[QSGW] LaTlO3 (space group Pnma): computed bandgap = 2.84 eV
[r²SCAN] ordered Li4Nb4W0.5Mo4.5B27 (space group P31m): computed bandgap = 0.00 eV
[HSE] hematite (Fe2O3): computed bandgap = 3.42 eV; vs experimental value: band gap 2.2 eV (hematite, direct)
[r2SCAN+rVV10] V2Te3 (space group C2/m): computed bandgap = 0.00 eV